DFT results

Within DFT-r2SCAN, NdNaO₂ (I4₁/amd, #141) is found to have a mean atoms-in-molecules (AIM) basin volume for Na of 8.8 Å^3, a mean atoms-in-molecules (AIM) basin volume for Nd of 17.2 Å^3 and a mean atoms-in-molecules (AIM) basin volume for O of 17.9 Å^3.
KNaFeSi4O10 (P-1) was studied in r²SCAN+U, where its mean atoms-in-molecules (AIM) basin volume for K equals 20.1 Å^3, its mean atoms-in-molecules (AIM) basin volume for Na equals 9.3 Å^3, its mean atoms-in-molecules (AIM) basin volume for Fe equals 11.9 Å^3, its mean atoms-in-molecules (AIM) basin volume for Si equals 2.8 Å^3 and its mean atoms-in-molecules (AIM) basin volume for O equals 17.6 Å^3.
ScB₃F₁₂ (P6₃/m, #176) was studied in DFT-r2SCAN, where its mean atoms-in-molecules (AIM) basin volume for Sc equals 8.0 Å^3, its mean atoms-in-molecules (AIM) basin volume for B equals 1.0 Å^3 and its mean atoms-in-molecules (AIM) basin volume for F equals 13.5 Å^3.
Within DFT-r2SCAN, Sc₆AuSe₅ (C2/m, #12) is found to have a mean atoms-in-molecules (AIM) basin volume for Au of 33.2 Å^3, a mean atoms-in-molecules (AIM) basin volume for Sc of 11.4 Å^3 and a mean atoms-in-molecules (AIM) basin volume for Se of 29.5 Å^3.
Within r²SCAN+rVV10, SnPuRbSe₃ (P2₁/m, #11) is found to have a mean atoms-in-molecules (AIM) basin volume for Rb of 29.6 Å^3, a mean atoms-in-molecules (AIM) basin volume for Pu of 21.6 Å^3, a mean atoms-in-molecules (AIM) basin volume for Sn of 25.8 Å^3 and a mean atoms-in-molecules (AIM) basin volume for Se of 39.0 Å^3.
Within DFT-r2SCAN, Zr₂ON₂ (Cc, #9) is found to have a mean atoms-in-molecules (AIM) basin volume for Zr of 10.9 Å^3, a mean atoms-in-molecules (AIM) basin volume for O of 13.4 Å^3 and a mean atoms-in-molecules (AIM) basin volume for N of 14.6 Å^3.
C₁₃H₁₁ClO₃S (P1̄, #2) was studied in r²SCAN+rVV10, where its mean atoms-in-molecules (AIM) basin volume for C equals 10.7 Å^3, its mean atoms-in-molecules (AIM) basin volume for H equals 6.5 Å^3, its mean atoms-in-molecules (AIM) basin volume for O equals 17.2 Å^3, its mean atoms-in-molecules (AIM) basin volume for S equals 5.6 Å^3 and its mean atoms-in-molecules (AIM) basin volume for Cl equals 29.9 Å^3.
Within DFT-r2SCAN, PdLa₂Si (P2₁/m, #11) is found to have a mean atoms-in-molecules (AIM) basin volume for La of 24.7 Å^3, a mean atoms-in-molecules (AIM) basin volume for Pd of 27.8 Å^3 and a mean atoms-in-molecules (AIM) basin volume for Si of 28.6 Å^3.
MnBaF₄ (I4/mcm, #140) was studied in r²SCAN+U, where its mean atoms-in-molecules (AIM) basin volume for Ba equals 23.3 Å^3, its mean atoms-in-molecules (AIM) basin volume for Mn equals 12.3 Å^3 and its mean atoms-in-molecules (AIM) basin volume for F equals 16.1 Å^3.
Within DFT-r2SCAN, HfCaTl₂O₆ (R3, #146) is found to have a mean atoms-in-molecules (AIM) basin volume for Tl of 16.7 Å^3, a mean atoms-in-molecules (AIM) basin volume for Ca of 11.6 Å^3, a mean atoms-in-molecules (AIM) basin volume for Hf of 10.2 Å^3 and a mean atoms-in-molecules (AIM) basin volume for O of 14.1 Å^3.
Within DFT-r2SCAN, Al₄RhRu₃ (P4/mmm, #123) is found to have a mean atoms-in-molecules (AIM) basin volume for Ru of 21.7 Å^3, a mean atoms-in-molecules (AIM) basin volume for Rh of 21.2 Å^3 and a mean atoms-in-molecules (AIM) basin volume for Al of 4.9 Å^3.
Within DFT-r2SCAN, Y₃CS₂ (Immm, #71) is found to have a mean atoms-in-molecules (AIM) basin volume for Y of 14.7 Å^3, a mean atoms-in-molecules (AIM) basin volume for C of 22.0 Å^3 and a mean atoms-in-molecules (AIM) basin volume for S of 26.2 Å^3.
C₉H₁₈CoN₃OS₂ (P1̄, #2) was studied in r²SCAN+rVV10, where its mean atoms-in-molecules (AIM) basin volume for N equals 9.0 Å^3, its mean atoms-in-molecules (AIM) basin volume for H equals 6.2 Å^3, its mean atoms-in-molecules (AIM) basin volume for Co equals 9.5 Å^3, its mean atoms-in-molecules (AIM) basin volume for C equals 7.8 Å^3, its mean atoms-in-molecules (AIM) basin volume for O equals 16.9 Å^3 and its mean atoms-in-molecules (AIM) basin volume for S equals 28.5 Å^3.
Within DFT-r2SCAN, Ag₃Pd₂Sc₃ (P6̄2m, #189) is found to have a mean atoms-in-molecules (AIM) basin volume for Sc of 11.2 Å^3, a mean atoms-in-molecules (AIM) basin volume for Pd of 23.3 Å^3 and a mean atoms-in-molecules (AIM) basin volume for Ag of 23.3 Å^3.
Within DFT-r2SCAN, SnTiZr (P4/nmm, #129) is found to have a mean atoms-in-molecules (AIM) basin volume for Zr of 17.8 Å^3, a mean atoms-in-molecules (AIM) basin volume for Ti of 14.5 Å^3 and a mean atoms-in-molecules (AIM) basin volume for Sn of 31.0 Å^3.
InAg₂Sr₂ (C2/m, #12) was studied in DFT-r2SCAN, where its mean atoms-in-molecules (AIM) basin volume for Sr equals 22.9 Å^3, its mean atoms-in-molecules (AIM) basin volume for Ag equals 35.4 Å^3 and its mean atoms-in-molecules (AIM) basin volume for In equals 31.3 Å^3.
SrNbO3 (P4/mbm) was studied in DFT-r2SCAN, where its mean atoms-in-molecules (AIM) basin volume for Sr equals 16.3 Å^3, its mean atoms-in-molecules (AIM) basin volume for Nb equals 9.8 Å^3 and its mean atoms-in-molecules (AIM) basin volume for O equals 13.1 Å^3.
Within DFT-r2SCAN, Pt2CuSn (Pmmn) is found to have a mean atoms-in-molecules (AIM) basin volume for Pt of 18.6 Å^3, a mean atoms-in-molecules (AIM) basin volume for Cu of 11.0 Å^3 and a mean atoms-in-molecules (AIM) basin volume for Sn of 14.2 Å^3.
Ru₄VSc₃ (P4/mmm, #123) was studied in DFT-r2SCAN, where its mean atoms-in-molecules (AIM) basin volume for Sc equals 9.8 Å^3, its mean atoms-in-molecules (AIM) basin volume for V equals 9.8 Å^3 and its mean atoms-in-molecules (AIM) basin volume for Ru equals 21.2 Å^3.
Os₂Eu₃O₁₀ (C2/m, #12) was studied in DFT-r2SCAN, where its mean atoms-in-molecules (AIM) basin volume for Eu equals 15.3 Å^3, its mean atoms-in-molecules (AIM) basin volume for Os equals 9.6 Å^3 and its mean atoms-in-molecules (AIM) basin volume for O equals 12.2 Å^3.
SnAgSbSe₃ (P2₁/m, #11) was studied in r²SCAN+rVV10, where its mean atoms-in-molecules (AIM) basin volume for Ag equals 19.0 Å^3, its mean atoms-in-molecules (AIM) basin volume for Sn equals 24.3 Å^3, its mean atoms-in-molecules (AIM) basin volume for Sb equals 22.8 Å^3 and its mean atoms-in-molecules (AIM) basin volume for Se equals 29.8 Å^3.
Within DFT-r2SCAN, LaCs₃Te₂O₉ (P6₃/mmc, #194) is found to have a mean atoms-in-molecules (AIM) basin volume for Cs of 30.2 Å^3, a mean atoms-in-molecules (AIM) basin volume for La of 18.8 Å^3, a mean atoms-in-molecules (AIM) basin volume for Te of 9.0 Å^3 and a mean atoms-in-molecules (AIM) basin volume for O of 14.8 Å^3.
Within DFT-r2SCAN, Ir₆Nb₇ (R3̄m, #166) is found to have a mean atoms-in-molecules (AIM) basin volume for Nb of 14.6 Å^3 and a mean atoms-in-molecules (AIM) basin volume for Ir of 18.7 Å^3.
Ga₃Ni₂Mg (Cmcm, #63) was studied in DFT-r2SCAN, where its mean atoms-in-molecules (AIM) basin volume for Mg equals 6.8 Å^3, its mean atoms-in-molecules (AIM) basin volume for Ni equals 15.8 Å^3 and its mean atoms-in-molecules (AIM) basin volume for Ga equals 16.9 Å^3.
Within r²SCAN+rVV10, PdRbTe (C2/m, #12) is found to have a mean atoms-in-molecules (AIM) basin volume for Rb of 29.6 Å^3, a mean atoms-in-molecules (AIM) basin volume for Pd of 24.8 Å^3 and a mean atoms-in-molecules (AIM) basin volume for Te of 42.4 Å^3.
Within DFT-r2SCAN, Sn₂Mg₂SrO₇ (I4/mmm, #139) is found to have a mean atoms-in-molecules (AIM) basin volume for Sr of 17.2 Å^3, a mean atoms-in-molecules (AIM) basin volume for Mg of 4.6 Å^3, a mean atoms-in-molecules (AIM) basin volume for Sn of 9.3 Å^3 and a mean atoms-in-molecules (AIM) basin volume for O of 14.2 Å^3.
Ba₄SbPCl₂ (P2/m, #10) was studied in r²SCAN+rVV10, where its mean atoms-in-molecules (AIM) basin volume for Ba equals 30.5 Å^3, its mean atoms-in-molecules (AIM) basin volume for Sb equals 55.2 Å^3, its mean atoms-in-molecules (AIM) basin volume for P equals 45.3 Å^3 and its mean atoms-in-molecules (AIM) basin volume for Cl equals 36.9 Å^3.
ReCsH₂Br₈ (C2/m, #12) was studied in r²SCAN+rVV10, where its mean atoms-in-molecules (AIM) basin volume for Cs equals 38.3 Å^3, its mean atoms-in-molecules (AIM) basin volume for Re equals 14.2 Å^3, its mean atoms-in-molecules (AIM) basin volume for H equals 4.5 Å^3 and its mean atoms-in-molecules (AIM) basin volume for Br equals 35.4 Å^3.
Within DFT-r2SCAN, CdK₂SiO₄ (Pca2₁, #29) is found to have a mean atoms-in-molecules (AIM) basin volume for K of 19.0 Å^3, a mean atoms-in-molecules (AIM) basin volume for Cd of 17.3 Å^3, a mean atoms-in-molecules (AIM) basin volume for Si of 2.9 Å^3 and a mean atoms-in-molecules (AIM) basin volume for O of 17.0 Å^3.
Sn₂P₅O₁₅ (Pc, #7) was studied in DFT-r2SCAN, where its mean atoms-in-molecules (AIM) basin volume for Sn equals 18.2 Å^3, its mean atoms-in-molecules (AIM) basin volume for P equals 2.9 Å^3 and its mean atoms-in-molecules (AIM) basin volume for O equals 16.5 Å^3.
Within DFT-r2SCAN, V₂AuAgS₄ (P3̄m1, #164) is found to have a mean atoms-in-molecules (AIM) basin volume for Ag of 21.3 Å^3, a mean atoms-in-molecules (AIM) basin volume for Au of 22.1 Å^3, a mean atoms-in-molecules (AIM) basin volume for V of 9.2 Å^3 and a mean atoms-in-molecules (AIM) basin volume for S of 19.2 Å^3.
Within r²SCAN+rVV10, TaSeS (R3m, #160) is found to have a mean atoms-in-molecules (AIM) basin volume for Ta of 13.3 Å^3, a mean atoms-in-molecules (AIM) basin volume for Se of 25.8 Å^3 and a mean atoms-in-molecules (AIM) basin volume for S of 23.7 Å^3.